First-principles data

PBE+D3(BJ) gives Mo1 S4 Se2 W2 in Cm a harmonic mean of the directional hole effective masses of 0.700 mₑ. DFT (PBE) gives Ba1 O6 Sr1 Ti1 Zr1 in F-43m (remark: doubtful) a harmonic mean of the directional hole effective masses of 1.246 mₑ. DFT-LDA gives tin disulfide in Fdd2 (remark: doubtful: it relaxed to a cell whose proportions differ from the given one's by over 8%) a harmonic mean of the directional hole effective masses of 0.448 mₑ. PBE+D3 gives Ge1 Li4 N4 O4 Sn3 in P1 a harmonic mean of the directional hole effective masses of 0.833 mₑ. DFT (PBEsol) predicts that Al4SbP3 in P-43m has a harmonic mean of the directional hole effective masses of 0.278 mₑ, a frequency of the highest optical mode at Γ in the computed cell of 405.1 cm⁻¹ and a formation energy referenced to the F-43m phases of AlSb and AlP of 56.19 meV/atom. PBE+D3(BJ) predicts that a sheet of Sn5S3Se7 in Cm (1 layer) has a harmonic mean of the directional hole effective masses of 0.333 mₑ. r²SCAN+D3(BJ) gives Mo1 S2 Se2 W1 in Pm a harmonic mean of the directional hole effective masses of 0.798 mₑ. DFT-LDA predicts that Hg1 Pb1 Se2 in R3m has a harmonic mean of the directional hole effective masses of 0.627 mₑ, a Hill-averaged shear modulus GH of 8.75 GPa, a VRH Young's modulus of 23.73 GPa, an elastic stiffness c11 of 48.75 GPa and an elastic stiffness c12 of 24.84 GPa. DFT (PBE) predicts that Mg1 Mn3 Na2 O8 in R-3m (remark: doubtful) has a harmonic mean of the directional hole effective masses of 5.337 mₑ. SCAN predicts that Ag1 Ge1 La3 S7 in P63 has a harmonic mean of the directional hole effective masses of 1.113 mₑ. Experimentally, GaP (F-43m) has a hole mass of 0.5 m_e (mean value). GLLB-SC predicts that 3C-gallium phosphide has a harmonic mean of the directional hole effective masses of 0.240 mₑ. rev-vdW-DF2 gives GeBiSbTe4 in R3m a harmonic mean of the directional hole effective masses of 0.067 mₑ, a Hill-averaged shear modulus GH of 22.68 GPa, a VRH Young's modulus of 55.73 GPa, an elastic stiffness c11 of 74.93 GPa and an elastic stiffness c12 of 17.00 GPa.